Crystal	Symmetry	Case	Theory	Remark	Result
CuAl2	I4/mcm	free-standing 0.57 nm thick (110) film, 5 atomic layers, both faces Al-terminated and cut 1.35 Å above the next Al layer, with 4.9 Cl atoms/nm² adsorbed in an ordered layer on the top face	RPBE on rescaled r²SCAN geometries	not checked against measurements	surface binding energy per adsorbed Cl atom with respect to ½ Cl2 (negative if favourable, not ZPE-corrected) -2.21 eV
B20 rhodium silicide	-	r2SCAN-relaxed structure	LAK	-	ρλ at constant λ 77.5 ×10⁻¹⁶ Ω m²
the gas-phase reaction GeHF3 → GeF3 + H	-	-	a collision-limit estimate on PBE0-D3(BJ)	not checked against measurements	upper limit of log10 k∞ (k∞ in s⁻¹) at 200 °C -21.0; upper limit of log10 k∞ (k∞ in s⁻¹) at 300 °C -14.4; upper limit of log10 k∞ (k∞ in s⁻¹) at 400 °C -9.7
titanium-doped SnO2 (space group P42/mnm) with 6.25% of the tin substituted (1.7×10²¹ dopant atoms/cm³)	-	periodic arrangement of neutral dopant atoms, cell size and shape as in the undoped r2SCAN bulk	DFT-r2SCAN	not checked against measurements	direction-averaged linear strain of the lattice at zero stress -0.276 %; Δc/c upon cell relaxation -0.417 %; relative linear expansion perpendicular to c expected on cell optimization -0.205 %; (Δa/a)/N_dopant -1.60 Å3; calculated lattice-strain contribution to the doping-induced band gap change 0.102 eV
Ga-doped SiGe (F-43m, 6.25% of Si sites substituted, 1.5×10²¹ cm⁻³)	-	long-range-ordered alloy, regularly spaced neutral dopants, constrained to the pristine r2SCAN cell, no SO coupling	HSE06 on r²SCAN geometries	not checked against measurements	number of mobile holes per impurity atom 1; calculated band gap Eg of the undoped host 1.091 eV
freestanding (101)-oriented Hf0.5Zr0.5O2 thin film 8 cation layers thick, cut from the ferroelectric orthorhombic Pca2_1 phase	-	1 H2O adsorbed per side and 1 H⁺ moved to the negative side from the positive side for every 37 Å², alternately stacked Hf and Zr planes, polar direction parallel to c	HSE06 on r²SCAN+rVV10 geometries	not checked against measurements; sensitive to the arrangement of H; the k-mesh can miss a band edge	χ (bulk CBM, P⁺ surface) 1.37 eV; electron affinity E_vac − EC (bulk EC, surface with negative bound polarization charge) 1.63 eV
reaction Co(acac)* + H* → Co* + Hacac* on Co(0001)	-	Hacac: acetylacetone (enol), acac: acetylacetonate	rev-vdW-DF2	this method missed its lab check; only an estimate, as no saddle converged	E_act vs. separately adsorbed reactants 1.34 eV
amorphous InGaZnO4 (a-InGaZnO4)	-	Ga atom (bonded to 5 O at 1.87 to 2.04 Å), defect-free, melt-quenched sample 6	r²SCAN with semicore states	such values missed their lab check; a learned potential made the glass	⁷¹Ga quadrupole coupling constant (C_Q) -8.0 MHz
L12 TaRh3	Pm-3m, cubic	-	DFT-r2SCAN	not checked against measurements	squared free-carrier (Drude) plasma energy 31.8 eV²
NMe3 adsorbed on Si(100)-(2×1), with one OH and one H on each dimer, and every OH on the same side of the row	-	adsorbed without dissociation, 0.85/nm²	r²SCAN+rVV10	-	adsorption-induced deformation energy of the surface 0.26 eV; adsorbate deformation energy 0.01 eV; interaction energy between the deformed adsorbate and the deformed surface -1.02 eV; non-local dispersion part of the adsorption energy -0.23 eV
gaseous ZrF2(OH)2	-	name: difluorodihydroxozirconium	PBE0-D3(BJ)//ωB97X-D3(BJ)	not checked against measurements	VIE 11.79 eV; ionization energy (adiabatic) 11.14 eV
free-standing (10-11) film of 4 cation layers cut from hexagonal (P-3m1) La2O3	-	indices based on a 3.9 × 3.9 × 6.1 Å unit cell, bare surfaces	one-shot HSE06 on r²SCAN+rVV10 orbitals and geometries	this method missed its lab check; the k-mesh can miss a band edge	mean bulk-based ionization potential (IP) of the top and bottom surfaces 2.90 eV
elementary step SiH3* → SiH2* + H* at the Co/Si-terminated (110) surface of CoSi2	-	-	optB88-vdW//rev-vdW-DF2	the same calculation in rev-vdW-DF2 missed its lab check	activation energy (Ea) relative to the adsorbed reactant state 0.20 eV
the reaction Al(CH3CH(CH2)CH3)3F* + TaF4* → Al(CH3CH(CH2)CH3)2F* + Ta(CH3CH(CH2)CH3)F4* on Al-terminated Al3Ta(110)	-	-	optB88-vdW//rev-vdW-DF2	this method puts whole depositions too far uphill	ΔE_rxn (species adsorbed separately) -0.06 eV
TiN(111) covered by 2/3 ML O + 1/3 ML OH, both on the N sites that continue the bulk lattice	-	Cl atom (bonded to Ti of the surface; accepting an H bond from O; one of 2 alike) of reacted Cl2 (split into 2 × Cl (on Ti)), θ = 1.08 nm⁻²	RPBE ΔSCF on r²SCAN+rVV10 geometries	not checked against measurements; an idealized termination; other products may be lower	ΔBE(Cl 2p3/2) relative to Cl-bonded Cl in Cl2 gas, after adding the adsorbate-free surface work function Φ -5.96 eV
isolated slab with 6 metal-atom layers built from bulk P21/c ZrO2 in the (010) orientation	-	4 H2O(ads) per side per cell, cell area 27 Å²	HSE06 on r²SCAN+rVV10 geometries	this method missed its lab check; some molecules are loosely bound and turn easily; sensitive to the arrangement of H; the k-mesh can miss a band edge	mean bulk-based ionization potential (IP) of the top and bottom surfaces 7.63 eV
[Al(NMe2)3]2 adsorbed on bare Cu(111)	-	adsorbed without dissociation, 0.67/nm²	r²SCAN+rVV10	this method missed its lab check	electronic adsorption energy ΔE_ads, exothermic negative -1.36 eV
hydrogen-occupied oxygen vacancy (one H) in a-In-Ga-Zn-O, metal atomic ratio In:Ga:Zn = 3:2:1	-	defect charge +1, H bridging two Ga at 1.57 and 2.02 Å, H to nearest O 2.36 Å	DFT-r2SCAN	a learned potential made the glass; this method's wavenumbers just missed their lab check	highest harmonic wavenumber of H 1855 cm⁻¹; net atomic charge of H from Bader analysis -0.42 e
dissociation of adsorbed N2H4 into adsorbed NH2NH and H on the Ir(111) surface precovered with 1.9 MeCp ligands per nm²	-	lateral cell area: 1.61 nm²	harmonic transition-state theory on RPBE//rev-vdW-DF2	any barrier to entering the layer is left out	log10 of the reactive sticking probability at 300 °C, assuming no blocking by the layer -8.3
gas-phase dissociative ionization e⁻ + Ru(PhEt) → Ru⁺ + PhEt + 2 e⁻	-	PhEt: ethylbenzene	ωB97M-V//ωB97X-D3(BJ)	not checked against measurements; an atom's spin-orbit lowering may be too small	thermochemical onset at 0 K 8.82 eV
(0001) surface of wurtzite CoO bearing 5.7 bridging OH groups per square nanometre, representing cobalt native oxide	-	reaction HfCl4 → HfCl4* (between the inhibitors) at a full inhibitor layer of aniline (bound by aniline + OH* → C6H6N* + H2O; 3.6 per nm²), slab cell with a surface area of 1.40 nm²	optB88-vdW//r²SCAN+rVV10	not checked against measurements; a lower path may exist; the top may be a constrained point on the way into the layer; this method nearly closes the oxide's gap	ETS relative to the separated reactants -0.75 eV; surface reaction barrier starting from the adsorbed state 1.82 eV
3-hexyne adsorbed on hydroxylated anatase TiO2(001), with 4.7 terminal OH per nm²	-	coverage 0.78 per nm², intact	r²SCAN+rVV10	the real surface's reconstruction is left out	nearest nonbonded approach of adsorbate C to surface H 2.02 Å
gaseous ReMe3	-	name: trimethylrhenium	ωB97M-V//ωB97X-D3(BJ)	-	positive-ion energy change on relaxing from the neutral's geometry -0.09 eV; anion relaxation energy (E_relaxed − E_neutral geometry) -0.51 eV
interstitial H near the interface of HfO2 on In-terminated InP(001)	-	1.5 Å into the InP from interface 2, the lower cation-terminated (001) face of InP against HfO2, bonded to 1 P at charge +1, bonded to 1 P at charge -1	TASK	one site in one model; a charge may be bound only by the small cell; the same calculation in HSE06 missed its lab check	effective correlation energy U for defect charge q = 0 -0.38 eV